{"formula": "La5NO2SeS3", "sg": "Cm", "xc": "DFT-PBEsol", "hole mass (harmonic mean over directions) [m_e]": 1.930, "energy of mixing from La5NO2S4 and La5NO2Se4 in the C2/m structure [meV/atom]": 7.208}
{"formula": "RbNaPtC6N6", "sg": "P312", "xc": "DFT-r2SCAN", "remark": "doubtful", "hole mass (harmonic mean over directions) [m_e]": 3.904}
{"formula": "InSb5Se4Te5", "sg": "Cm", "case": "sheet, 2 monolayers", "xc": "r²SCAN+D3(BJ)", "hole mass (harmonic mean over directions) [m_e]": 0.424}
{"formula": "MgCdZn2Se2S2", "sg": "Cm", "xc": "DFT-PBEsol", "hole mass (harmonic mean over directions) [m_e]": 0.397, "energy of mixing from MgCdZn2S4 and MgCdZn2Se4 in the R3m structure [meV/atom]": 5.345}
{"formula": "MgSn4ZnO6", "sg": "Cm", "xc": "MS0", "hole mass (harmonic mean over directions) [m_e]": 0.578}
{"formula": "MgLu2TiO6", "sg": "P21/c", "xc": "SOGGA", "hole mass (harmonic mean over directions) [m_e]": 1.292}
{"formula": "SnGeHf2Br12", "sg": "C2/m", "xc": "DFT-PBEsol", "remark": "doubtful", "hole mass (harmonic mean over directions) [m_e]": 0.460}
{"formula": "Rb2PdBr4Cl2", "sg": "I4/mmm", "xc": "rev-vdW-DF2", "remark": "doubtful", "hole mass (harmonic mean over directions) [m_e]": 1.145}
{"formula": "Be3HgTe2S2", "sg": "Cmm2", "xc": "r²SCAN+rVV10", "hole mass (harmonic mean over directions) [m_e]": 0.262, "energy of mixing from Be3HgTe4 and Be3HgS4 in the P-43m structure [meV/atom]": 77.30}
{"formula": "LiZnCl3", "sg": "Cmc21", "case": "sheet, 3 monolayers", "xc": "rVV10", "hole mass (harmonic mean over directions) [m_e]": 4.786}
{"formula": "Cs2RbI3Br6", "sg": "C2/m", "xc": "DFT-r2SCAN", "remark": "doubtful", "hole mass (harmonic mean over directions) [m_e]": 1.416}
{"formula": "CaMgF4", "sg": "P4/mmm", "xc": "DFT-r2SCAN", "hole mass (harmonic mean over directions) [m_e]": 1.925, "energy of mixing from CaF2 and MgF2 in the Fm-3m structure [meV/atom]": 53.63}
{"formula": "MgTl2SiTe2Se2", "sg": "C2", "xc": "AM05", "hole mass (harmonic mean over directions) [m_e]": 0.449, "energy of mixing from MgTl2SiTe4 and MgTl2SiSe4 in the I-42m structure [meV/atom]": 5.492}
{"formula": "SiGeO4", "sg": "C2221", "xc": "DFT-r2SCAN", "hole mass (harmonic mean over directions) [m_e]": 2.592, "energy of mixing from SiO2 and GeO2 in the P212121 structure [meV/atom]": 13.28}
{"formula": "Na3Sr3AsPSb", "sg": "P-6", "xc": "DFT-PBEsol", "hole mass (harmonic mean over directions) [m_e]": 0.320, "energy of mixing from Na3Sr3P2Sb and Na3Sr3As2Sb in the P-62m structure [meV/atom]": 0.718}
{"formula": "SrSbO3", "sg": "R3", "xc": "DFT (LDA)", "hole mass (harmonic mean over directions) [m_e]": 5.188}